DFT results

## Ag2CuAl9 (space group C2/m, no. 12)
PET-OMat-S (machine-learned potential) results
shear modulus (VRH average): 10.40 GPa
aggregate Young's modulus Y (VRH): 29.90 GPa
ν_VRH: 0.437
polycrystalline longitudinal sound velocity: 4.596 km s⁻¹
transverse sound velocity vt of the polycrystalline aggregate: 1.535 km s⁻¹
elastic Debye temperature θD: 204.8 K

## CaMg2Hf9C3 (space group P-3m1, no. 164)
MACE-MPA-0 (machine-learned potential) results
shear modulus (VRH average): 63.87 GPa
aggregate Young's modulus Y (VRH): 164.9 GPa
second-order elastic constant C11: 215.7 GPa
second-order elastic constant C12: 88.49 GPa
second-order elastic constant C13: 88.70 GPa
second-order elastic constant C33: 218.1 GPa

## B8 barium oxide
PET-OMAD-S (machine-learned potential) results
shear modulus (VRH average): 28.13 GPa
aggregate Young's modulus Y (VRH): 74.57 GPa
second-order elastic constant C11: 108.8 GPa
second-order elastic constant C12: 68.07 GPa
second-order elastic constant C13: 30.82 GPa
second-order elastic constant C33: 165.1 GPa
lab value: BaO (rock salt, Fm-3m): shear modulus 35.37 GPa (298 K, adiabatic, Hill average of single-crystal constants, ultrasonic pulse)

## CaPb2Te3 (space group Immm, no. 71), on the lattice of CaSn2Te3
MACE-MPA-0 (machine-learned potential) results
shear modulus (VRH average): 23.42 GPa
aggregate Young's modulus Y (VRH): 59.90 GPa
ν_VRH: 0.279
polycrystalline longitudinal sound velocity: 3.310 km s⁻¹
transverse sound velocity vt of the polycrystalline aggregate: 1.832 km s⁻¹
elastic Debye temperature θD: 189.1 K

## MnFe2Ni (space group P4/mmm, no. 123)
MEAM (force field) results
shear modulus (VRH average): 51.51 GPa
aggregate Young's modulus Y (VRH): 139.7 GPa
second-order elastic constant C11: 254.8 GPa
second-order elastic constant C12: 96.09 GPa
second-order elastic constant C13: 141.4 GPa
second-order elastic constant C33: 194.2 GPa

## SrPbHf2O6 (space group Imm2, no. 44)
MACE-MPA-0 (machine-learned potential) results
shear modulus (VRH average): 81.64 GPa
aggregate Young's modulus Y (VRH): 209.5 GPa
ν_VRH: 0.283
polycrystalline longitudinal sound velocity: 5.535 km s⁻¹
transverse sound velocity vt of the polycrystalline aggregate: 3.045 km s⁻¹
elastic Debye temperature θD: 418.2 K

## C48H20I4 (space group P-1, no. 2)
rVV10 results
shear modulus (VRH average): 4.74 GPa
aggregate Young's modulus Y (VRH): 12.62 GPa
ν_VRH: 0.331

## BaLaTi2N5 (space group P4/mmm)
SevenNet-l3i5 (machine-learned potential) results
shear modulus (VRH average): 64.78 GPa
aggregate Young's modulus Y (VRH): 170.2 GPa
second-order elastic constant C11: 225.6 GPa
second-order elastic constant C12: 125.1 GPa
second-order elastic constant C13: 107.9 GPa
second-order elastic constant C33: 238.6 GPa

## Co3Se2 (space group Cmcm, no. 63)
PET-OMat-S (machine-learned potential) results
shear modulus (VRH average): 71.06 GPa
aggregate Young's modulus Y (VRH): 179.9 GPa
ν_VRH: 0.266
polycrystalline longitudinal sound velocity: 5.154 km s⁻¹
transverse sound velocity vt of the polycrystalline aggregate: 2.911 km s⁻¹
elastic Debye temperature θD: 407.3 K

## LiTiRhSn (space group F-43m)
PBEsol results
shear modulus (VRH average): 67.57 GPa
aggregate Young's modulus Y (VRH): 174.9 GPa
second-order elastic constant C11: 198.4 GPa
second-order elastic constant C12: 113.3 GPa
second-order elastic constant C44: 92.11 GPa

## Co7Au (space group Fm-3m), on the lattice of Co7Cu
EAM (force field) results
shear modulus (VRH average): 65.98 GPa
aggregate Young's modulus Y (VRH): 180.1 GPa
second-order elastic constant C11: 262.8 GPa
second-order elastic constant C12: 202.4 GPa
second-order elastic constant C44: 110.6 GPa
ν_VRH: 0.365

## HfCr4In3 (space group P4/mmm, no. 123)
PET-OMat-S (machine-learned potential) results
shear modulus (VRH average): 44.96 GPa
aggregate Young's modulus Y (VRH): 111.6 GPa
second-order elastic constant C11: 104.5 GPa
second-order elastic constant C12: 65.45 GPa
second-order elastic constant C13: 54.76 GPa
second-order elastic constant C33: 92.47 GPa